| Formula | Space group | System | Functional | Remark | Result |
|---|---|---|---|---|---|
| tetragonal Ca2 Cu3 Ge4 Zn1 | P-4m2, No. 115 | neutral Ge_Cu (5-fold site), simulation box of 30 atoms | HSEsol | - | electronic density of states near the Fermi level (within about 0.4 eV) 0.254 states/eV per atom |
| rhombohedral In1 Pd4 Sc2 Y1 | R-3m, No. 166 | - | DFT-HSE06 | doubtful: it includes the strain energy of another functional's geometry | ΔEf -1.0 eV/atom |
| tetragonal Cu1 Nb2(101) surface | I4/mcm, No. 140 | 13.3 Å thin film | r2SCAN+SOC | - | work function 4.1 eV |
| tetragonal Fe1 Ir8(100) surface | I4/mmm, No. 139 | 8.1 Å thin film | DFT-PBEsol | - | work function 5.0 eV |